Calculated properties

compound  system  functional  remark  log10 of the net rate per site in s⁻¹, ignoring competing reactions (150 °C)  log10 of the net rate per site in s⁻¹, ignoring competing reactions (250 °C)  log10 of the net rate per site in s⁻¹, ignoring competing reactions (350 °C)
dried a-SiO2 with strained, exposed Si sites and 1.4 free OH/nm²  reaction [C4H9S]* + HfCl4 → Cl* + [C4H9S]HfCl3 at a full inhibitor layer of butanethiol (bound by BuSH → C4H9S* + H*; 0.7 per nm²), lateral cell area 1.45 nm², under 10 Pa of gas  transition-state theory on r²SCAN+rVV10  not checked against measurements; one patch of a glass that a learned potential made; the slab has a lower form; with estimated vibrations  -7.4  -6.1  -5.2
NH2/NH-terminated amorphous Si3N4 (4.3 NH2/nm², 4.3 NH/nm²)  reaction [C4H7O2]* + Ru(EtCp)2 → EtCp* + [C4H7O2]Ru(EtCp) (Ru(EtCp)2 = bis(ethylcyclopentadienyl)ruthenium) at a full inhibitor layer of butanoic acid (bound by nPrCOOH + NH2* → C4H7O2* + NH3; 4.3 per nm²), lateral cell area 1.16 nm², under 10 Pa of gas  transition-state theory on optB88-vdW//r²SCAN+rVV10  not checked against measurements; from a constrained structure, not a true saddle; its edge-sharing tetrahedra may be unusually reactive; one patch of a glass that a learned potential made; the final products' energy is unknown; the slab has a lower form; with estimated vibrations  -88.0  -71.5  -60.2